Calculated properties

According to HSE06, AgPS (Pnma, #62) (+3% [010]/[100] shear strain) has an average nearest-neighbour interatomic distance of 2.186 Å, a minimum first-shell coordination distance d$_{min}$ of P of 2.058 Å and a longest P–X distance (X = first-shell neighbor) of 2.443 Å.

At the r²SCAN level, Ti$_2$Si (Cmcm, #63) (lattice fixed to that of Ti$_2$Ga) shows an average nearest-neighbour interatomic distance of 2.713 Å and a Si-site bond length averaged over the 12 nearest neighbours of 2.843 Å.

According to PBEsol, V$_2$Mo (P6$_3$/mmc, #194) (lattice fixed to that of Fe$_2$Mo) has an average nearest-neighbour interatomic distance of 2.416 Å and a V-site bond length averaged over the 6 nearest neighbours of 2.326 Å.

At the PBEsol level, PbPtO4 (P2/m) (on the lattice of SnPtO4) shows an average nearest-neighbour interatomic distance of 2.000 Å and a Pb-site bond length averaged over the 6 nearest neighbours of 2.149 Å.

According to PBEsol, YBiO$_2$Te (P2$_1$/m, #11) (lattice fixed to that of LaBiO$_2$Te) has an average nearest-neighbour interatomic distance of 2.429 Å and an Y-site bond length averaged over the 4 nearest neighbours of 2.237 Å.

At the r²SCAN level, ScTaMoIr (F$\bar{4}$3m, #216) (lattice fixed to that of TiTaMoIr) shows an average nearest-neighbour interatomic distance of 2.730 Å and a Sc-site bond length averaged over the 8 nearest neighbours of 2.730 Å.

According to r²SCAN, SnZrO$_3$ (P4mm, #99) (under uniaxial strain of +1% in the [110] direction, other dimensions fixed) (remark: doubtful) has an average nearest-neighbour interatomic distance of 2.102 Å.

According to HSE06, CuAlSiTe$_4$ (I$\bar{4}$, #82) ((001) biaxial strain, ε$_∥$ = -3%, ε$_⊥$ = 0) has an average nearest-neighbour interatomic distance of 2.533 Å, a minimum first-shell coordination distance d$_{min}$ of Si of 2.513 Å and a longest Si–X distance (X = first-shell neighbor) of 2.513 Å.

At the r²SCAN level, Ta$_2$Si (I4/mcm, #140) (under uniaxial strain of +2.4% in the [110] direction, other dimensions fixed) shows an average nearest-neighbour interatomic distance of 2.610 Å, a minimum first-shell coordination distance d$_{min}$ of Si of 2.522 Å and a longest Si–X distance (X = first-shell neighbor) of 2.671 Å.

At the HSE06 level, a two-dimensional (2D) nanosheet of USbAsO$_6$ (in-plane ε$_{xx}$ = ε$_{yy}$ = +3%) shows an average nearest-neighbour interatomic distance of 1.819 Å, a thickness t measured between outermost atomic centres of 3.440 Å, a minimum first-shell coordination distance d$_{min}$ of U of 1.743 Å and a longest U–X distance (X = first-shell neighbor) of 1.750 Å.

At the r2SCAN+D3(BJ) level, ordered Ga$_{0.625}$Al$_{0.375}$Se$_{0.875}$S$_{0.125}$ (P3m1, #156) (+4.5% [11$\bar{2}$0]/[0001] shear strain) shows an average nearest-neighbour interatomic distance of 2.433 Å, a minimum first-shell coordination distance d$_{min}$ of Ga of 2.373 Å and a longest Ga–X distance (X = first-shell neighbor) of 2.481 Å.

At the r²SCAN level, Cr$_2$Rh$_3$ (I4/mmm, #139) (+2.25% [110]/[001] shear strain) shows an average nearest-neighbour interatomic distance of 2.530 Å, a minimum first-shell coordination distance d$_{min}$ of Rh of 2.516 Å and a longest Rh–X distance (X = first-shell neighbor) of 2.856 Å.

At the PBEsol level, Fe$_2$CoPd (I4/mmm, #139) (lattice fixed to that of Fe$_2$CoNi) shows an average nearest-neighbour interatomic distance of 2.466 Å and a Pd-site bond length averaged over the 12 nearest neighbours of 2.479 Å.

At the r2SCAN+D3(BJ) level, CuO$_2$F (C222$_1$, #20) (lattice fixed to that of AuO$_2$F) shows an average nearest-neighbour interatomic distance of 1.617 Å.

At the r²SCAN level, Sc$_5$Ag$_4$Al (P4/mmm, #123) ((100) biaxial strain, ε$_∥$ = +1.5%, ε$_⊥$ = 0) shows an average nearest-neighbour interatomic distance of 2.971 Å, a minimum first-shell coordination distance d$_{min}$ of Al of 2.986 Å and a longest Al–X distance (X = first-shell neighbor) of 2.986 Å.

At the r2SCAN+D3(BJ) level, ordered W$_{0.25}$Mo$_{0.75}$S$_{1.5}$Se$_{0.5}$ (Imm2, #44) (+1.8% [001]/[100] shear strain) shows an average nearest-neighbour interatomic distance of 2.415 Å, a minimum first-shell coordination distance d$_{min}$ of S of 2.387 Å and a longest S–X distance (X = first-shell neighbor) of 2.416 Å.